Computed values

Crystal	Space group	Case	Functional	Result
In3AlB2N6	Amm2	-	rev-vdW-DF2	volume 13.5 Å^3/atom
SnWS4	P2/m	same cell size and shape as SnWSe4	rev-vdW-DF2	mean nearest-neighbour distance 2.472 Å; average S-site bond length (3 nearest neighbors) 2.597 Å
Li2NbBiO6	R3	-	MACE-MPA-0 (machine-learned potential)	lowest q = 0 optical phonon frequency ν_opt (minus sign if imaginary) 101.5 1/cm
Fe2Pt3Co3	P4mm	-	MACE-MPA-0 (machine-learned potential)	C44 121.5 GPa; Poisson's ratio from the Hill-averaged bulk and shear moduli 0.313; longitudinal sound velocity vl (polycrystalline) 5.014 km s⁻¹; aggregate shear-wave velocity VS 2.615 km s⁻¹; elastic-constant Debye temperature TD 368.0 K